Simulation summary

Formula; System; Functional; Remark; Result
adlayer of Me-amd on Al-terminated θ-CuAl2(001); 1.46 nm² cell, Me-amd: N,N'-dimethylacetamidinate; rev-vdW-DF2; -; "work function at a coverage of 2.7 per nm² 2.07 eV; average QTAIM (Bader) charge per adsorbate at 2.7 nm⁻² -1.00 e; work function at a coverage of 3.4 per nm² 1.83 eV; average QTAIM (Bader) charge per adsorbate at 3.4 nm⁻² -1.01 e"
pseudomorphically strained Nb thin film on an adsorbate-free cubic TaN(100) substrate; 3 monolayers; r2SCAN+rVV10; "includes a change of the substrate itself; a soft, vacancy-free slab, unlike the real crystal; the slab's layers can slide, which moves energies by 0.2 eV"; "workfunction 4.05 eV; d_min(first layer–N_sub) 2.27 Å; Bader charge per atom in the first layer 0.34 e; abs(μ_spin) per atom (Hirshfeld, top layer) 0.00 μB; d-band center (εd) of the topmost layer relative to EF 0.67 eV"